First-principles data

At the DFT (LDA) level, CaNiSi2 (Cmcm) shows an average DOS within approximately ±0.2 eV of the Fermi level of 0.414 states/eV per atom.
At the DFT-HSE06 level, a neutral Al vacancy in Zr3PdNiCuAl3 (P-6) (27-atom cell, from the pure elements) (remark: doubtful: it includes the strain energy of another functional's geometry) shows an energy of formation of 3.23 eV.